DFT results

When a slab model of the monoclinic Hf₀.₅Zr₀.₅O₂ (1̄11) surface (P21/c, free-standing, 6 cation layers) (Hf and Zr in alternate planes, 2×1 cell, bare) is calculated with r2SCAN+rVV10 (remark: not checked against measurements), the surface excess stress parallel to the cell edge of length 13.45 Å (positive values indicate tension) is 3.74 N/m, the surface stress in the in-plane direction orthogonal to the 13.45 Å edge of the surface cell (positive values tensile) is 2.28 N/m and the unsigned shear surface stress along the cell's 13.45 Å side is 0.14 N/m.